Computed values

## Ir(111)-(2×2) with 0.25 ML of O in fcc sites, surface Ir atom (bonded to H and 9 Ir, and to Si of the adsorbate; 1.1 Å below the adsorbate-free surface's top heavy atom) beside reacted SiH4 (split into SiH2 (on Ir and O) and 2 × H (on Ir)), surface concentration Γ = 0.98 nm⁻²
r2SCAN on r2SCAN+rVV10 geometries results
remark: other products may be lower
Bader charge of Ir (ground state): -0.49 e
Bader charge of Ir (with the core hole, counting its charge): -0.61 e